orthorhombic Cu1 Nb1 Ni1 (space group Immm, no. 71) by r2SCAN meta-GGA -> abs. cross section per particle volume (small sphere in water, 400–700 nm) 9.4 μm²/μm³, abs. cross section per particle volume (small sphere in water, 700–1350 nm) 4.4 μm²/μm³
monoclinic In6 Mg5 (space group C2/m, no. 12) by r2SCAN meta-GGA -> ε_2 at 3 eV excluding the intraband (Drude) term 5.8, ε_2 at 5 eV excluding the intraband (Drude) term 1.2